Simulation summary

formula	space group	system	method	remark	result
Fe5Si	Cmmm	-	r²SCAN	-	electronic DOS in a window of about ±0.4 eV centered on the Fermi energy 0.620 states/eV per atom; spin polarization near E_F -21.02 %; maximum local spin moment 2.548 μ_B
MoFeGa	P-62m	-	r²SCAN	-	electronic DOS in a window of about ±0.4 eV centered on the Fermi energy 0.527 states/eV per atom
TaCrN	P31m	S incorporated on the N sublattice (site 2 of 2), 1 out of 9	r²SCAN+rVV10	-	electronic DOS in a window of about ±0.4 eV centered on the Fermi energy 0.647 states/eV per atom
Sc3RhGa3Si2	P31m	La substituting for Sc, 1 in 9	r²SCAN+D3(BJ)-ATM	-	electronic DOS in a window of about ±0.4 eV centered on the Fermi energy 0.309 states/eV per atom
Hf3ZrIr4Sb4	P-42m	-	HSE06	-	electronic DOS in a window of about ±0.4 eV centered on the Fermi energy 0.126 states/eV per atom; enthalpy of mixing ΔH_mix from the P-42m end members HfIrSb and ZrIrSb 13.24 meV/atom
Nb6RhAu	Pm-3	-	r²SCAN+D3(BJ)	-	electronic DOS in a window of about ±0.4 eV centered on the Fermi energy 0.951 states/eV per atom
rock-salt TiC	-	Gd incorporated on the Ti sublattice, 1 out of 16	r²SCAN+SOC	-	electronic DOS in a window of about ±0.4 eV centered on the Fermi energy 0.152 states/eV per atom; net spin magnetisation per cell 6.835 μ_B; maximum local spin moment 6.677 μ_B; maximum absolute m_orb over all atomic sites 0.025 μ_B
Zr4S5SeTe2	Pm	-	rVV10	-	electronic DOS in a window of about ±0.4 eV centered on the Fermi energy 0.211 states/eV per atom
Mo	Im-3m	Si on a lattice site, 1 out of 32	LDA	-	electronic DOS in a window of about ±0.4 eV centered on the Fermi energy 0.656 states/eV per atom
Sr2Zn5Sn3	Cmm2	-	BEEF-vdW	-	electronic DOS in a window of about ±0.4 eV centered on the Fermi energy 0.288 states/eV per atom
Ba2Mg3Zn	R-3m	neutral Ba vacancy, 24-atom cell	GGA-PBEsol	-	electronic DOS in a window of about ±0.4 eV centered on the Fermi energy 0.853 states/eV per atom
NiSi	Pmmn	-	HISS	-	electronic DOS in a window of about ±0.4 eV centered on the Fermi energy 0.185 states/eV per atom
L12 VCo3	-	Fe incorporated on the Co sublattice, 1 out of 24	GGA-PBEsol	-	electronic DOS in a window of about ±0.4 eV centered on the Fermi energy 1.019 states/eV per atom; spin polarization near E_F -1.98 %; net spin magnetisation per cell 0.661 μ_B; maximum local spin moment 0.448 μ_B
WPt2Cu	P4/mmm	neutral antisite W on the Cu sublattice, 32-atom simulation cell	r²SCAN	-	electronic DOS in a window of about ±0.4 eV centered on the Fermi energy 0.513 states/eV per atom
SrPt2CuSi2	P-3m1	Pb substituting for Si, 1 in 8	SOGGA	-	electronic DOS in a window of about ±0.4 eV centered on the Fermi energy 0.351 states/eV per atom
Y2CoNi3As4	C222	-	HSE06	-	electronic DOS in a window of about ±0.4 eV centered on the Fermi energy 0.251 states/eV per atom; spin polarization near E_F 10.51 %; maximum local spin moment 1.779 μ_B
Mn2FePdNi8	Amm2	neutral H interstitial, 24-atom cell	GGA-PBEsol	-	electronic DOS in a window of about ±0.4 eV centered on the Fermi energy 0.858 states/eV per atom; spin polarization near E_F -9.07 %; net spin magnetisation per cell 28.85 μ_B; maximum local spin moment 3.336 μ_B
cubic BaMoO3	-	K incorporated on the Ba sublattice, 1 out of 8	HSE06	doubtful	electronic DOS in a window of about ±0.4 eV centered on the Fermi energy 0.292 states/eV per atom
PdW31	Fm-3m	-	LDA	-	electronic DOS in a window of about ±0.4 eV centered on the Fermi energy 0.537 states/eV per atom
Ta4AuC2P	P-6m2	neutral Au-on-Ta antisite (site 1 of 2), 32-atom cell	OFR2	-	electronic DOS in a window of about ±0.4 eV centered on the Fermi energy 0.411 states/eV per atom
TiCoPdGa	I-4m2	-	HSE06	-	electronic DOS in a window of about ±0.4 eV centered on the Fermi energy 0.210 states/eV per atom
Sr2Ag5Ga3	P-4m2	neutral Sr vacancy, 30-atom cell	r²SCAN+D4	-	electronic DOS in a window of about ±0.4 eV centered on the Fermi energy 0.336 states/eV per atom
Sr3Pd4Bi2Sb2	P-3m1	-	MS-PBEl	-	electronic DOS in a window of about ±0.4 eV centered on the Fermi energy 0.338 states/eV per atom
LaAg6Al6	C2/m	-	HSE06	-	electronic DOS in a window of about ±0.4 eV centered on the Fermi energy 0.257 states/eV per atom
BaCaZn2Ga2	P-3m1	neutral Ba vacancy, 24-atom cell	LDA+SOC	-	electronic DOS in a window of about ±0.4 eV centered on the Fermi energy 0.514 states/eV per atom
NbWCrMn	F-43m	-	GGA-PBEsol	-	electronic DOS in a window of about ±0.4 eV centered on the Fermi energy 0.600 states/eV per atom
Zn3Ga3Al	R-3	neutral antisite Zn on the Ga sublattice, 28-atom simulation cell	r²SCAN+SOC	-	electronic DOS in a window of about ±0.4 eV centered on the Fermi energy 0.271 states/eV per atom
Au5GaSn4	P1	-	r²SCAN+SOC	-	electronic DOS in a window of about ±0.4 eV centered on the Fermi energy 0.381 states/eV per atom
PtCu2Al	C2/m	neutral antisite Cu on the Al sublattice, 36-atom simulation cell	GGA-PBEsol	-	electronic DOS in a window of about ±0.4 eV centered on the Fermi energy 0.312 states/eV per atom
Ba3MnN3	P6_3/m	Ca incorporated on the Ba sublattice, 1 out of 12	GGA-PBEsol	-	electronic DOS in a window of about ±0.4 eV centered on the Fermi energy 0.496 states/eV per atom; spin polarization near E_F 45.67 %; maximum local spin moment 0.792 μ_B
Zr6InAl	Pm-3	neutral Al-on-In antisite, 32-atom cell	HISS	-	electronic DOS in a window of about ±0.4 eV centered on the Fermi energy 0.898 states/eV per atom
Cu2GeSe3	P31m	neutral Ge vacancy, 36-atom cell	r²SCAN+SOC	-	electronic DOS in a window of about ±0.4 eV centered on the Fermi energy 0.416 states/eV per atom